Relaxed structures from a DFT study of these cases:
- C on Ga's site with added H near the interface of SiO2 on the polar faces of GaN
- C on Ga's site near the interface of SiO2 on the polar faces of GaN

They can include metastable forms and reference structures, such as a clean host or a free molecule. Learned potentials proposed many of the starting structures, and made any amorphous part.

A periodic cell (CGa78H6N75O73Si33, charge +1), relaxed in r2SCAN:
266
Lattice="11.4786 0 0 -0.4415 11.4701 0 0.483 -0.349 25.1699" pbc="T T T"
N 2.296 8.863 0.446
N 8.454 7.213 0.516
N 4.589 11.133 0.615
N 9.373 4.197 0.722
N 3.213 5.749 0.732
N 0.113 6.497 0.735
N 5.405 8.024 0.698
N 6.243 4.893 0.757
N 10.704 9.577 0.845
N 1.887 0.477 0.859
N 10.308 1.199 0.924
N 7.189 1.937 0.919
N 1.005 3.483 0.866
N 7.714 10.37 0.857
N 4.104 2.736 0.985
Ga 4.064 9.365 1.212
Ga 8.006 5.448 1.277
Ga 1.875 7.08 1.276
Ga 10.244 7.748 1.263
Ga 7.196 8.561 1.32
Ga 1.026 10.104 1.324
Ga 6.751 0.123 1.399
Ga 3.715 0.896 1.362
Ga 8.972 2.443 1.447
Ga 11.117 4.754 1.37
Ga 4.99 6.213 1.371
Ga 0.559 1.715 1.508
Ga 5.873 3.203 1.539
Ga 2.757 4.012 1.451
Ga 9.446 10.901 1.508
N 4.082 9.331 3.221
N 11.142 4.732 3.334
N 8.049 5.509 3.28
N 4.978 6.265 3.317
N 1.894 7.057 3.276
N 10.239 7.785 3.264
N 7.186 8.547 3.281
N 1.019 10.077 3.297
N 6.746 0.127 3.372
N 3.677 0.897 3.353
N 0.579 1.686 3.435
N 8.947 2.446 3.406
N 2.764 3.991 3.392
N 9.409 10.851 3.44
N 5.862 3.208 3.46
Ga 0.11 6.532 3.909
Ga 5.406 8.062 3.885
Ga 2.35 8.827 3.942
Ga 1.907 0.384 3.973
Ga 10.284 1.177 4.034
Ga 7.185 1.913 4.016
Ga 4.079 2.686 4.012
Ga 0.995 3.483 4.006
Ga 9.369 4.25 3.966
Ga 6.303 5.016 3.995
Ga 3.218 5.783 3.964
Ga 8.493 7.276 3.95
Ga 10.74 9.547 3.955
Ga 7.628 10.315 3.986
Ga 4.537 11.079 3.973
N 5.418 8.06 5.849
N 1.896 0.378 5.933
N 1.001 3.466 5.945
N 9.366 4.25 5.923
N 3.247 5.777 5.933
N 0.112 6.528 5.891
N 8.476 7.294 5.936
N 2.371 8.831 5.929
N 10.753 9.556 5.917
N 10.283 1.159 5.989
N 7.166 1.931 5.959
N 4.076 2.687 5.97
N 6.284 5.033 5.963
N 7.623 10.305 5.966
N 4.545 11.067 5.962
Ga 8.939 2.455 6.54
Ga 11.145 4.731 6.534
Ga 1.892 7.037 6.498
Ga 10.252 7.797 6.544
Ga 6.757 0.142 6.564
Ga 3.652 0.882 6.562
Ga 0.598 1.671 6.573
Ga 5.849 3.236 6.56
Ga 2.758 3.999 6.561
Ga 8.052 5.51 6.594
Ga 4.995 6.341 6.59
Ga 7.124 8.534 6.587
Ga 4.147 9.277 6.591
Ga 1.023 10.079 6.584
Ga 9.412 10.81 6.551
N 1.903 7.03 8.425
N 6.776 0.166 8.519
N 3.677 0.842 8.519
N 0.623 1.652 8.535
N 8.926 2.449 8.468
N 5.834 3.301 8.512
N 2.762 4.038 8.505
N 11.144 4.704 8.48
N 10.192 7.799 8.504
N 9.403 10.76 8.507
N 8.036 5.5 8.556
N 5.085 6.62 8.636
N 6.862 8.457 8.631
N 1.063 10.056 8.568
N 4.373 9.079 8.657
Ga 10.263 1.152 9.015
Ga 0.121 6.514 9.003
Ga 7.163 1.989 9.133
Ga 4.065 2.713 9.066
Ga 9.379 4.21 9.137
C 5.468 8.029 9.149
Ga 4.61 11.092 9.133
Ga 1.926 0.376 9.248
Ga 0.993 3.46 9.192
Ga 3.228 5.831 9.178
Ga 8.431 7.267 9.21
Ga 2.365 8.729 9.154
Ga 10.753 9.522 9.221
Ga 7.613 10.326 9.171
Ga 6.274 5.067 9.253
N 5.5 8.026 10.759
N 10.238 1.174 10.888
N 3.989 2.734 10.942
N 0.222 6.517 10.863
N 7.125 1.966 11.074
N 9.357 4.198 11.073
N 3.214 5.754 11.079
N 2.38 8.774 11.094
N 7.74 10.374 11.096
N 4.555 11.13 11.102
N 0.904 3.42 11.213
N 6.218 4.955 11.24
N 8.501 7.258 11.166
N 1.942 0.391 11.293
Ga 4.156 9.302 11.291
N 10.797 9.472 11.252
Ga 11.107 4.834 11.607
Ga 6.809 0.173 11.702
Ga 0.439 1.557 11.716
Ga 8.927 2.405 11.67
Ga 5.714 3.112 11.728
Ga 10.346 7.583 11.679
Ga 9.549 10.899 11.673
Ga 3.76 1.027 11.76
Ga 2.723 3.977 11.782
Ga 8.018 5.437 11.776
Ga 4.909 6.265 11.842
Ga 1.887 6.981 11.798
Ga 7.254 8.614 11.76
Ga 1.106 10.024 11.933
O 10.611 6.047 13.04
O 10.989 0.323 13.169
O 4.876 2.027 13.197
H 2.777 3.933 13.301
H 1.672 6.906 13.302
O 6.659 -0.087 13.444
O 8.932 1.943 13.42
O 8.169 5.3 13.559
O 4.801 6.553 13.644
O 7.217 8.917 13.559
O 1.446 9.753 13.673
Si 9.829 0.885 14.238
Si 9.597 5.566 14.238
Si 7.038 10.341 14.347
O 8.522 11.024 14.651
Si 4.961 2.406 14.808
O 6.048 3.635 14.845
O 10.139 4.215 14.908
O 3.126 8.07 14.929
O 3.547 10.641 14.945
Si 3.959 6.695 15.043
Si 2.377 9.501 14.952
O 2.904 5.446 15.194
O 3.506 2.875 15.327
O 9.638 6.812 15.267
O 10.574 1.649 15.452
O 0.985 3.5 15.609
O 5.448 1.187 15.736
O 6.1 10.221 15.673
Si 10.901 3.185 15.895
Si 2.5 4.025 15.87
O 7.4 5.814 16.019
Si 4.742 11.066 15.968
Si 6.785 4.293 16.143
O 1.536 9.598 16.312
O 4.836 6.763 16.443
Si 8.534 6.933 16.434
O 8.194 8.512 16.628
O 7.906 3.262 16.668
O 10.498 9.875 16.845
O 5.627 4.429 17.274
O 10.358 3.352 17.429
O 2.585 4.183 17.45
Si 0.488 9.601 17.514
Si 9.018 9.643 17.474
O 4.249 10.783 17.479
O 8.095 10.962 17.652
Si 5.283 5.936 17.797
O 9.137 6.474 17.861
Si 8.829 3.191 18.013
O 0.522 8.17 18.296
O 0.901 10.8 18.541
O 6.611 6.429 18.639
O 8.595 1.809 18.795
O 4.059 5.854 18.843
Si 2.749 4.888 18.876
Si 4.883 -0.188 19.012
Si 8.012 0.313 18.968
O 8.356 4.354 19.048
Si 8.139 5.964 19.04
O 9.373 9.195 18.997
O 6.422 0.283 19.129
O 1.462 5.809 19.212
O 3.985 1.141 19.261
Si 0.986 7.308 19.593
O 2.942 3.655 19.884
O 4.037 10.041 20.001
Si 1.195 -0.127 20.069
O 2.256 8.062 20.246
O 1.642 1.418 20.274
Si 3.131 2.102 20.261
O 8.151 11.082 20.316
O 8.591 6.606 20.444
Si 9.429 10.102 20.351
O 10.699 11.09 20.499
O 11.221 7.142 20.644
Si 2.874 9.387 20.94
O 1.7 10.493 21.063
Si 9.756 7.361 21.286
O 9.452 8.945 21.468
O 3.959 2.202 21.647
O 5.335 0.044 22.334
O 3.245 8.936 22.468
Si 4.822 1.49 22.796
O 9.651 6.753 22.813
O 5.725 8.971 23.425
O 4.914 4.472 23.525
O 1.116 7.658 23.519
O 6.043 2.241 23.571
O 9.767 2.232 23.644
O 11.059 4.597 23.565
O 2.32 5.047 23.575
O 1.112 1.2 23.749
O 8.361 4.428 23.653
O 6.967 6.567 23.66
O 7.789 -0.239 23.813
O 4.27 6.916 23.812
O 8.319 8.637 23.846
Si 2.288 8.71 23.776
Ga 5.6 10.716 23.776
O 9.914 10.652 23.84
O 3.69 1.058 23.949
Ga 0.758 5.91 23.933
Si 8.525 7.048 23.937
O 1.644 10.21 23.883
Ga 6.601 4.004 23.968
Ga 10.849 0.896 24.112
Si 9.787 3.774 24.063
Si 3.77 5.389 24.1
Si 5.731 7.565 24.092
Si 2.311 0.291 24.262
Si 8.444 10.173 24.25
H 1.501 3.081 25.012
H 11.129 9.35 24.998
H 7.642 1.555 25.062
H 4.664 2.409 25.138

A periodic cell (CGa78H6N75O73Si33, charge +2, net moment 1 μB), relaxed in r2SCAN:
266
Lattice="11.4786 0 0 -0.4415 11.4701 0 0.483 -0.349 25.1699" pbc="T T T"
N 2.28 8.86 0.418
N 8.445 7.207 0.504
N 4.579 11.128 0.583
N 9.367 4.188 0.698
N 6.233 4.89 0.741
N 3.203 5.746 0.707
N 0.097 6.489 0.698
N 5.396 8.019 0.676
N 1.867 0.473 0.836
N 0.991 3.479 0.841
N 10.69 9.57 0.816
N 7.709 10.363 0.84
N 10.299 1.198 0.898
N 7.183 1.939 0.888
N 4.092 2.74 0.954
Ga 8 5.437 1.235
Ga 1.857 7.075 1.225
Ga 10.238 7.743 1.225
Ga 4.048 9.364 1.164
Ga 6.742 0.125 1.345
Ga 3.698 0.898 1.306
Ga 11.106 4.751 1.34
Ga 4.978 6.207 1.338
Ga 7.188 8.557 1.286
Ga 1.008 10.104 1.287
Ga 8.963 2.438 1.42
Ga 2.741 4.007 1.412
Ga 0.547 1.714 1.483
Ga 5.862 3.192 1.503
Ga 9.443 10.902 1.473
N 8.046 5.498 3.247
N 1.87 7.057 3.23
N 10.234 7.786 3.235
N 4.054 9.344 3.184
N 6.733 0.138 3.326
N 3.651 0.913 3.309
N 11.129 4.733 3.315
N 4.963 6.262 3.306
N 7.174 8.547 3.267
N 0.991 10.088 3.263
N 0.562 1.69 3.416
N 8.933 2.444 3.388
N 5.847 3.198 3.431
N 2.743 3.987 3.36
N 9.399 10.857 3.411
Ga 5.374 8.08 3.812
Ga 1.891 0.389 3.942
Ga 9.363 4.242 3.946
Ga 6.308 4.996 3.931
Ga 3.176 5.78 3.896
Ga 0.097 6.531 3.881
Ga 8.497 7.259 3.887
Ga 2.31 8.831 3.884
Ga 10.721 9.551 3.926
Ga 7.617 10.341 3.918
Ga 4.518 11.109 3.908
Ga 10.272 1.18 4.01
Ga 7.173 1.911 3.992
Ga 4.06 2.691 3.98
Ga 0.979 3.482 3.982
N 5.376 8.086 5.822
N 1.876 0.388 5.911
N 7.153 1.927 5.947
N 4.059 2.712 5.949
N 0.985 3.47 5.928
N 9.355 4.245 5.915
N 6.293 5.014 5.921
N 3.198 5.776 5.887
N 0.101 6.529 5.877
N 8.482 7.27 5.893
N 2.304 8.837 5.856
N 10.717 9.56 5.896
N 7.606 10.334 5.923
N 4.522 11.123 5.883
N 10.266 1.161 5.973
Ga 4.961 6.296 6.334
Ga 7.152 8.549 6.345
Ga 6.718 0.143 6.545
Ga 3.626 0.91 6.545
Ga 8.924 2.45 6.531
Ga 5.834 3.223 6.543
Ga 2.733 3.999 6.548
Ga 11.135 4.733 6.522
Ga 1.874 7.06 6.481
Ga 10.251 7.8 6.522
Ga 4.057 9.353 6.478
Ga 9.395 10.821 6.534
Ga 0.578 1.676 6.556
Ga 8.05 5.498 6.584
Ga 0.984 10.094 6.564
N 1.92 7.06 8.421
N 3.913 9.51 8.408
N 6.734 0.135 8.515
N 3.621 0.934 8.505
N 0.593 1.67 8.521
N 8.908 2.435 8.467
N 5.828 3.261 8.507
N 2.733 4.052 8.501
N 11.143 4.713 8.474
N 5.207 6.553 8.535
N 10.22 7.801 8.491
N 6.917 8.323 8.528
N 9.377 10.77 8.496
N 8.046 5.476 8.568
C 5.98 7.515 8.638
N 0.965 10.101 8.552
Ga 10.262 1.161 9.027
Ga 0.138 6.517 9.012
Ga 4.037 2.745 9.097
Ga 1.892 0.401 9.246
Ga 7.154 1.953 9.151
Ga 0.967 3.452 9.208
Ga 9.404 4.176 9.15
Ga 2.282 8.806 9.172
Ga 4.52 11.175 9.171
Ga 3.069 5.786 9.266
Ga 8.604 7.159 9.303
Ga 10.717 9.539 9.25
Ga 7.649 10.477 9.257
Ga 6.376 4.889 9.358
N 10.225 1.157 10.9
N 0.234 6.521 10.871
N 3.987 2.755 10.974
N 7.12 1.944 11.091
N 9.365 4.195 11.081
N 3.257 5.769 11.124
N 2.386 8.795 11.085
N 7.726 10.342 11.135
N 4.528 11.136 11.117
N 0.903 3.423 11.221
N 8.519 7.261 11.211
N 1.926 0.403 11.292
N 6.226 4.94 11.293
N 10.791 9.476 11.275
N 5.496 8.039 11.512
Ga 4.176 9.285 11.506
Ga 11.115 4.842 11.633
Ga 6.776 0.148 11.743
Ga 0.422 1.556 11.74
Ga 8.924 2.401 11.688
Ga 10.37 7.588 11.742
Ga 9.538 10.891 11.736
Ga 3.747 1.034 11.775
Ga 5.714 3.097 11.79
Ga 2.723 3.991 11.831
Ga 8.034 5.434 11.827
Ga 1.908 7.018 11.813
Ga 1.118 10.03 11.938
Ga 7.24 8.599 11.978
Ga 4.937 6.297 12.057
O 10.633 6.061 13.065
O 10.964 0.342 13.201
O 4.896 2.025 13.224
H 1.69 6.897 13.313
O 8.956 2.009 13.447
H 2.723 3.978 13.352
O 6.689 -0.187 13.47
O 8.209 5.295 13.597
O 7.592 8.984 13.724
O 1.495 9.745 13.668
O 4.794 6.2 13.87
Si 9.84 0.959 14.295
Si 9.63 5.586 14.288
Si 7.132 10.363 14.458
Si 4.989 2.422 14.842
O 8.521 11.173 14.814
O 6.111 3.611 14.873
O 3.215 8.057 14.862
O 10.196 4.257 14.97
Si 2.423 9.469 14.953
O 3.573 10.627 14.964
Si 3.935 6.638 15.172
O 3.542 2.939 15.327
O 9.65 6.84 15.299
O 2.778 5.501 15.4
O 10.616 1.7 15.488
O 1.014 3.485 15.72
O 6.125 10.223 15.729
O 5.452 1.183 15.751
Si 10.926 3.219 15.976
Si 2.516 4.014 15.982
O 7.396 5.845 16.032
Si 4.756 11.063 15.996
Si 6.806 4.315 16.172
O 1.563 9.52 16.304
Si 8.537 6.95 16.463
O 4.791 6.791 16.574
O 7.937 3.304 16.718
O 8.203 8.526 16.67
O 10.523 9.863 16.857
O 5.636 4.443 17.289
O 10.373 3.368 17.501
Si 0.516 9.576 17.511
Si 9.046 9.65 17.504
O 4.241 10.8 17.5
O 2.677 4.054 17.563
O 8.136 10.974 17.693
Si 5.287 5.925 17.88
O 9.136 6.465 17.883
Si 8.84 3.204 18.074
O 0.534 8.156 18.309
O 0.936 10.784 18.526
O 6.622 6.421 18.698
O 8.596 1.816 18.841
Si 2.766 4.852 18.95
O 4.087 5.798 18.946
Si 4.892 -0.174 19.032
Si 8.028 0.314 19.004
O 9.397 9.185 19.022
O 6.436 0.275 19.146
O 8.372 4.36 19.119
Si 8.154 5.968 19.081
O 1.474 5.793 19.192
O 4.008 1.165 19.294
Si 1.01 7.289 19.595
O 2.9 3.663 20.012
O 4.041 10.048 20.012
Si 1.206 -0.144 20.053
O 2.289 8.034 20.246
O 1.651 1.395 20.279
Si 3.126 2.098 20.297
Si 9.447 10.1 20.367
O 8.158 11.068 20.352
O 8.615 6.627 20.474
O 10.706 11.104 20.479
O 11.257 7.124 20.662
Si 2.88 9.375 20.931
O 1.687 10.459 21.056
Si 9.796 7.367 21.298
O 9.506 8.952 21.493
O 3.946 2.191 21.688
O 5.357 0.044 22.306
O 3.246 8.944 22.471
Si 4.832 1.471 22.8
O 9.685 6.751 22.83
O 5.734 8.955 23.395
O 4.908 4.457 23.507
O 11.064 4.562 23.538
O 1.103 7.648 23.495
O 6.043 2.228 23.587
O 9.742 2.215 23.626
O 8.359 4.426 23.64
O 2.311 5.041 23.554
O 6.971 6.553 23.643
O 1.113 1.208 23.726
Ga 5.602 10.697 23.74
O 7.786 -0.245 23.807
O 4.272 6.904 23.787
O 8.312 8.627 23.835
Si 2.265 8.709 23.751
O 9.914 10.645 23.829
Ga 6.598 3.998 23.939
Ga 0.741 5.898 23.887
Si 8.528 7.039 23.92
O 1.602 10.199 23.87
O 3.705 1.004 23.952
Si 9.782 3.758 24.034
Ga 10.848 0.893 24.076
Si 3.763 5.38 24.068
Si 5.732 7.551 24.062
Si 2.297 0.279 24.237
Si 8.443 10.165 24.228
H 7.638 1.565 25.03
H 1.481 3.075 24.985
H 11.114 9.346 24.968
H 4.663 2.424 25.107

A periodic cell (CGa78H6N75O73Si33, charge +2, net moment 1 μB), relaxed in r2SCAN:
266
Lattice="11.4786 0 0 -0.4415 11.4701 0 0.483 -0.349 25.1699" pbc="T T T"
N 2.291 8.858 0.426
N 8.455 7.207 0.499
N 4.589 11.124 0.592
N 9.374 4.189 0.696
N 6.241 4.888 0.741
N 3.211 5.742 0.709
N 0.105 6.487 0.699
N 5.404 8.018 0.678
N 1.877 0.471 0.844
N 0.999 3.478 0.842
N 10.7 9.571 0.815
N 7.719 10.368 0.836
N 10.308 1.2 0.897
N 7.19 1.938 0.891
N 4.101 2.735 0.96
Ga 8.008 5.439 1.237
Ga 1.864 7.072 1.225
Ga 10.246 7.743 1.225
Ga 4.06 9.361 1.172
Ga 3.708 0.894 1.313
Ga 11.112 4.749 1.34
Ga 4.987 6.206 1.339
Ga 7.202 8.561 1.28
Ga 1.016 10.101 1.291
Ga 6.753 0.125 1.351
Ga 8.971 2.439 1.42
Ga 2.75 4.004 1.414
Ga 0.554 1.713 1.485
Ga 5.871 3.193 1.507
Ga 9.452 10.903 1.472
N 8.052 5.503 3.244
N 1.876 7.053 3.231
N 10.244 7.788 3.231
N 7.196 8.553 3.248
N 4.073 9.334 3.207
N 6.742 0.138 3.332
N 3.664 0.907 3.323
N 11.134 4.731 3.314
N 4.971 6.26 3.306
N 1.006 10.084 3.271
N 0.573 1.688 3.417
N 8.94 2.447 3.388
N 5.855 3.198 3.436
N 2.751 3.983 3.362
N 9.414 10.86 3.406
Ga 5.42 8.07 3.812
Ga 1.899 0.388 3.945
Ga 9.365 4.248 3.947
Ga 6.317 4.997 3.932
Ga 3.183 5.777 3.894
Ga 0.098 6.53 3.88
Ga 8.504 7.269 3.898
Ga 2.319 8.821 3.877
Ga 10.729 9.551 3.928
Ga 7.633 10.337 3.929
Ga 4.535 11.106 3.908
Ga 10.279 1.182 4.01
Ga 7.182 1.912 3.996
Ga 4.07 2.69 3.985
Ga 0.983 3.482 3.982
N 5.439 8.07 5.819
N 1.888 0.387 5.918
N 0.985 3.471 5.928
N 9.349 4.257 5.915
N 6.295 5.014 5.924
N 3.199 5.771 5.881
N 0.105 6.527 5.872
N 8.498 7.281 5.873
N 2.324 8.823 5.88
N 10.736 9.565 5.898
N 7.629 10.351 5.897
N 4.538 11.101 5.925
N 10.276 1.177 5.97
N 7.154 1.932 5.951
N 4.066 2.7 5.96
Ga 4.968 6.292 6.326
Ga 4.098 9.312 6.346
Ga 3.635 0.9 6.549
Ga 8.928 2.462 6.53
Ga 2.733 3.992 6.542
Ga 11.129 4.734 6.52
Ga 1.866 7.036 6.487
Ga 10.254 7.802 6.527
Ga 7.2 8.57 6.491
Ga 9.407 10.834 6.535
Ga 6.755 0.141 6.551
Ga 0.584 1.678 6.56
Ga 5.841 3.229 6.553
Ga 8.048 5.53 6.581
Ga 0.997 10.094 6.562
N 1.876 7.026 8.43
N 7.397 8.643 8.429
N 6.757 0.154 8.521
N 3.647 0.878 8.515
N 0.612 1.663 8.527
N 8.906 2.464 8.466
N 5.817 3.298 8.517
N 2.707 4.013 8.497
N 11.118 4.706 8.472
N 4.926 6.599 8.524
N 10.238 7.809 8.492
N 4.235 8.961 8.508
N 9.433 10.828 8.494
N 7.998 5.536 8.56
C 4.688 7.812 8.614
N 1.022 10.093 8.552
Ga 10.265 1.186 9.031
Ga 0.086 6.505 9.017
Ga 4.036 2.744 9.097
Ga 9.36 4.223 9.143
Ga 7.166 1.985 9.154
Ga 0.941 3.445 9.213
Ga 2.162 8.731 9.231
Ga 10.718 9.553 9.229
Ga 7.678 10.384 9.218
Ga 4.605 11.296 9.242
Ga 1.9 0.399 9.27
Ga 3.026 5.731 9.272
Ga 8.494 7.289 9.256
Ga 6.344 4.964 9.351
N 10.224 1.188 10.902
N 0.226 6.531 10.876
N 3.976 2.755 10.972
N 7.11 1.961 11.094
N 9.344 4.218 11.072
N 3.229 5.762 11.137
N 2.387 8.803 11.102
N 7.738 10.368 11.139
N 4.532 11.134 11.133
N 0.888 3.432 11.226
N 8.506 7.282 11.202
N 1.927 0.413 11.309
N 6.206 4.966 11.284
N 10.793 9.494 11.26
N 5.49 8.046 11.518
Ga 4.178 9.289 11.546
Ga 11.095 4.851 11.634
Ga 8.919 2.426 11.685
Ga 10.345 7.6 11.715
Ga 9.531 10.911 11.718
Ga 6.817 0.158 11.753
Ga 3.742 1.049 11.809
Ga 0.413 1.568 11.755
Ga 5.705 3.116 11.778
Ga 2.705 3.989 11.842
Ga 8.023 5.471 11.812
Ga 1.889 7.006 11.831
Ga 7.244 8.617 11.972
Ga 1.098 10.043 11.952
Ga 4.925 6.307 12.061
O 10.618 6.063 13.062
O 10.964 0.355 13.199
O 4.877 2.028 13.223
H 1.673 6.928 13.332
O 8.94 2.01 13.44
H 2.71 3.936 13.36
O 6.215 11.281 13.475
O 8.191 5.293 13.584
O 7.561 8.982 13.733
O 1.495 9.753 13.672
O 4.773 6.195 13.871
Si 9.829 0.964 14.288
Si 9.61 5.587 14.278
Si 7.115 10.365 14.458
Si 4.971 2.426 14.844
O 8.508 11.175 14.798
O 6.093 3.615 14.868
O 3.204 8.059 14.864
O 10.175 4.257 14.963
Si 2.418 9.473 14.959
O 3.57 10.629 14.963
Si 3.921 6.638 15.175
O 3.524 2.939 15.331
O 9.633 6.839 15.292
O 2.762 5.503 15.405
O 10.599 1.704 15.486
O 0.996 3.491 15.719
O 6.12 10.235 15.741
O 5.438 1.19 15.753
Si 10.908 3.224 15.972
Si 2.498 4.016 15.986
O 7.379 5.848 16.028
Si 4.748 11.07 16.001
Si 6.791 4.318 16.167
O 1.56 9.528 16.308
Si 8.524 6.952 16.458
O 4.777 6.794 16.576
O 7.92 3.306 16.713
O 8.196 8.529 16.67
O 10.519 9.862 16.855
O 5.622 4.444 17.286
O 10.356 3.373 17.497
Si 0.51 9.577 17.515
Si 9.042 9.65 17.502
O 4.225 10.806 17.502
O 2.659 4.053 17.566
O 8.135 10.977 17.69
Si 5.274 5.926 17.88
O 9.122 6.464 17.878
Si 8.823 3.208 18.07
O 0.531 8.153 18.306
O 0.929 10.782 18.533
O 6.61 6.424 18.696
O 8.583 1.819 18.837
O 4.075 5.798 18.946
Si 4.885 -0.175 19.034
Si 8.022 0.314 19
Si 2.757 4.849 18.954
O 9.395 9.188 19.021
O 6.431 0.27 19.14
O 8.355 4.361 19.115
Si 8.142 5.969 19.077
O 1.466 5.791 19.2
O 4.005 1.164 19.304
Si 1.004 7.289 19.595
O 2.899 3.661 20.016
O 4.038 10.045 20.011
Si 1.202 -0.144 20.059
O 2.28 8.036 20.248
O 1.644 1.396 20.284
Si 3.121 2.096 20.305
O 8.154 11.072 20.348
Si 9.441 10.102 20.367
O 8.606 6.627 20.469
O 10.703 11.1 20.488
O 11.248 7.128 20.658
Si 2.877 9.375 20.933
O 1.688 10.463 21.061
Si 9.786 7.368 21.294
O 9.493 8.952 21.491
O 3.937 2.187 21.699
O 5.364 0.044 22.306
O 3.25 8.944 22.471
Si 4.834 1.469 22.803
O 9.683 6.751 22.824
O 5.735 8.956 23.399
O 4.917 4.461 23.504
O 11.067 4.565 23.535
O 1.113 7.646 23.5
O 6.045 2.227 23.59
O 9.753 2.216 23.623
O 8.363 4.422 23.636
O 2.318 5.037 23.556
O 6.975 6.555 23.644
O 1.125 1.205 23.731
Ga 5.61 10.698 23.741
O 7.793 -0.243 23.803
O 4.275 6.905 23.791
O 8.316 8.63 23.835
Si 2.275 8.706 23.755
O 9.922 10.647 23.825
Ga 6.604 3.997 23.94
Ga 0.748 5.895 23.888
Si 8.533 7.042 23.919
O 1.611 10.195 23.878
O 3.716 0.995 23.961
Si 9.787 3.759 24.032
Ga 10.857 0.893 24.076
Si 3.77 5.378 24.069
Si 5.735 7.551 24.064
Si 2.306 0.275 24.244
Si 8.451 10.168 24.226
H 7.645 1.564 25.033
H 1.49 3.074 24.987
H 11.128 9.346 24.968
H 4.674 2.417 25.114
